Within r2SCAN-D4//ωB97X-D3(BJ), gaseous SiEtF3 (name: ethyltrifluorosilane) (remark: not checked against measurements) is found to have a vertical ionization energy of 11.54 eV and an adiabatic ionization energy of 10.47 eV. The reaction Si-O + H2O → Si-OH + H-O of one molecule with one Si-O bond in densified amorphous SiO2 network (at one typical 1.63 Å bond of the attacked SiO4 unit, leaving O shared by 2 Si with a bond angle of 131°, molecule adjacent prior to reaction) was studied in r2SCAN+rVV10 (remark: the glass is a bond-switching model; other bonds change too), where its distance from the attacked Si to the leaving O equals 1.65 Å, its distance from the attacked Si to the molecule's O equals 3.14 Å, its distance from the molecule's O to the transferred H equals 0.99 Å and its distance from the leaving O to the transferred H equals 3.41 Å. dissociation of adsorbed CH2NH into CH2N* and H* on Si-terminated Mo5Si3(110) was studied in optB88-vdW//rev-vdW-DF2 (remark: not checked against measurements), where its reaction energy (each species adsorbed separately) equals -0.07 eV. Within rev-vdW-DF2, an adlayer of acac on Sc/Si-terminated ScSi(010) (axes c < a < b) (1.16 nm² cell, acac: acetylacetonate) (remark: the program warned about an electronic state; may be far too high, as forms that rebuild the surface were set aside) is found to have a work function (4.3 per nm²) of 3.53 eV and a mean Bader charge per adsorbate (4.3 per nm²) of -0.77 e. Within LAK + Boltzmann transport with a constant mean free path, BaMg2Sn2 (P4/nmm) (r2SCAN structure) (remark: the same calculation in r2SCAN missed its lab check; a component's sign depends on the scattering that is assumed; may not be converged; so anisotropic that a polycrystal's value can lie far from the mean) is found to have an ordinary weak-field Hall coefficient at 295 K (negative if electron-like) (field along a) of -3.19 ×10⁻¹⁰ m³/C, an ordinary weak-field Hall coefficient at 295 K (negative if electron-like) (field along c) of 4.42 ×10⁻¹⁰ m³/C and an ordinary weak-field Hall coefficient at 295 K (negative if electron-like) (averaged over directions) of -0.655 ×10⁻¹⁰ m³/C. Within r2SCAN+rVV10 on rev-vdW-DF2 geometries, an ordered monolayer of the phosphonic acid C2H7O3P (R-PO(OH)2 → RPO3H* + ½ H2, R = ethyl) on adsorbate-free Mo(110) surface (remark: this kind of calculation missed its lab check) is found to have a packing density with the lowest energy per molecule (out of 3.58, 4.09 and 4.77) of 4.77 molecules/nm². polar orthorhombic (Pca21) HfO2 with La on 6.25% of the cation sites and compensating vacancies on 1.56% of the O sites ((001) film at +3% biaxial strain, one quasi-random Hf30La2O63 cell, single domain, axis 1 the long one and 3 along the polarization as counted from fluorite) was studied in r2SCAN+rVV10 (remark: not checked against measurements), where its piezoelectric constant e33 equals -2.94 C/m², its piezoelectric constant e31 equals -5.19 C/m², its piezoelectric constant e32 equals -2.75 C/m², its piezoelectric constant e15 equals -1.02 C/m² and its piezoelectric constant e24 equals 0.07 C/m². Within r2SCAN, lutetium-doped wurtzite AlN (8.33% of cation sites) ((0001) growth plane, -2% biaxial strain, disorder represented by a single quasi-random Al44Lu4N48 supercell) (remark: the same calculation in r2SCAN+rVV10 missed its lab check) is found to have an optical permittivity perpendicular to c of 4.37 and an optical permittivity along c of 4.59. Within r2SCAN+rVV10, Fe replacing Ti at the 180° (100) DW in tetragonal-phase BaTiO3 (coherently strained on SrTiO3, defect in the -1 charge state at (0.5, 0.5, 0.5) of the non-polar reference cell, areal defect density on the wall 1/65 Å⁻²) is found to have a shortest bond of Fe (at its best place at the wall) of 1.95 Å, a Bader charge of Fe (at its best place at the wall) of 1.82 e, a magnetic moment of Fe (at its best place at the wall) of 4.02 μB, a shortest bond of Fe (in its preferred domain) of 1.93 Å, a Bader charge of Fe (in its preferred domain) of 1.82 e and a magnetic moment of Fe (in its preferred domain) of 4.01 μB. Within r2SCAN+rVV10, pyrrole adsorbed on 4H-SiC(0001), with one OH on each top Si atom (intact molecule, surface coverage 1.02 nm^-2) (remark: not checked against measurements; an idealized termination) is found to have an adsorption energy (negative if bound) of -0.47 eV. Within binary-encounter-Bethe (BEB) theory on Hartree-Fock orbitals with an ωB97M-V threshold, gaseous SiEt2Cl2 (name: dichlorodiethylsilane) (remark: not checked against measurements) is found to have a peak total electron-impact ionization cross section of 19.6 Å² and an electron energy at the peak of the ionization cross section of 72 eV. Within r2SCAN+rVV10, a cluster of 2 Co atoms on the bare GaN(10-10) surface (lowest total energy among the structures sampled, no cluster-surface reaction) (remark: this method missed its lab check) is found to have a binding energy per atom against isolated adatoms (positive if bound) of 0.44 eV, an energy to detach one atom as an isolated adatom of 0.88 eV and a binding energy per atom against free atoms (positive if bound) of 3.24 eV.